(dimethylamino)trimethylsilane adsorbed on disordered RuO2 layer on Ru(0001), with 3.8 OH per nm² (a model of ruthenium's native oxide) (1.57 nm² cell) was studied in r2SCAN+rVV10 (remark: includes a change of the surface's moments; includes a rearrangement of the surface; one patch of a glass that a learned potential made), where its shortest adsorbate–surface N–Ru distance (N of the adsorbate, Ru of the surface) equals 2.16 Å, its adsorption-induced elongation of the molecule's longest-stretched Si-N bond equals 7 % and its net charge of the adsorbed molecule by Bader charge analysis equals 0.31 e.